First-principles data

- ZnTlAlSeS₂Te [P1]: DD-r²SCANH computed band gap 1.88 eV
- BaSrBi₂S₅ [Cm], strained +2.4% in shear between [100] and [010]: TASK computed band gap 2.13 eV
- W₂TiMoTe₈ [P-6m2], -1.5% [11-20] uniaxial strain: HISS (remark: doubtful) computed band gap 0.22 eV
- MgCdHg₄Te₆ [P3m1], +1.5% (0001) biaxial strain: DFT (PBEsol) computed band gap 0.00 eV
- SrCaHf2N4 [P4mm]: hybrid DFT (HSE06) computed band gap 2.68 eV
- Cd₂Sn₂As₂BiSb [C2], at 1 gigapascals: rMS-RPBEl (remark: doubtful: the gap is so narrow that the bands may be crossed or inverted) computed band gap 0.04 eV
- ZrPd [P4/nmm], cell parameters taken from TaPd: hybrid DFT (HSE06) computed band gap 0.00 eV
- Ag₄S₃O₃ [P1], at 2.5 gigapascals: hybrid DFT (HSE06) computed band gap 0.95 eV
- BaYTe₂ [R-3m]: HISS+SOC computed band gap 0.00 eV
- ScLaPt₂Al₂ [P-3m1], at 8 gigapascals: DFT (r2SCAN) computed band gap 0.00 eV
- Ba₄N₂Se [Cmcm]: hybrid DFT (HSE06) computed band gap 1.00 eV
- AgPbAsO₄ [P-1]: DD-RSH-CAM computed band gap 4.58 eV
- HfZr₃N₄Se₂ [Cm]: DD-RSH-CAM computed band gap 1.25 eV
- SrAu₂Cd [R-3m], cell parameters taken from SrAu₂In: SOGGA11 computed band gap 0.00 eV
- Zr₃Ga₅ [Pmmm], cell parameters taken from Ti₃Ga₅: hybrid DFT (HSE06) computed band gap 0.00 eV
- Ag₂Zr₂Zn [I4/mmm]: hybrid DFT (HSE06) computed band gap 0.00 eV
- sodium carbide [P-62m]: hybrid DFT (HSE06) computed band gap 4.35 eV
- Hf₂Pb₂CGe₃ [Pmm2]: MS2 computed band gap 0.00 eV
- monoclinic nickel diphosphide: CAM-B3LYP computed band gap 3.66 eV; vs observed: band gap = 0.5 eV (monoclinic, polycrystal, thermal gap, extrapolated to 0 K, resistivity versus temperature)
- Rb₂AuF [R-3m]: DD-RSH-CAM+SOC computed band gap 3.15 eV
- NbMo₂Se₂Te₄ [P3m1]: HISS+SOC computed band gap 0.00 eV
- MnGa [Cmcm]: r²SCAN+rVV10 computed band gap 0.00 eV
- Zr2TaCN [C2], on the lattice of Zr2VCN: hybrid DFT (HSE06) computed band gap 0.00 eV
- ScZrIn [I4mm]: hybrid DFT (HSE06) computed band gap 0.00 eV